First-principles data

crystal & case & theory & remark & stable charge across the gap of amorphous In3GaZn2O8 [e] \\
\hline
oxygen vacancy (V_O) close to the interface between amorphous Al$_{2}$O$_{3}$ and amorphous In$_{3}$GaZn$_{2}$O$_{8}$ & site in the amorphous Al$_{2}$O$_{3}$ film, 2.0 Å off interface 1, bonds to 2 aluminum and 1 indium & r²SCAN & one site in one model; shallow levels aren't counted; a nearby site is lower; a lower state of another sort isn't counted; a lower structure may be missing & 2 \\
V_O + F near the interface of a-HfO$_{2}$ on a-In$_{3}$GaZn$_{2}$O$_{8}$ & z = 0.0 Å into amorphous HfO$_{2}$, with z = 0 at interface 2 & r²SCAN & one site in one model; shallow levels aren't counted & 1 \\